Formula & Symmetry & Theory & Compression modulus [GPa] \\
\hline
monoclinic LiUNbO6 & P2_1/c & DFT-r2SCAN & 105 \\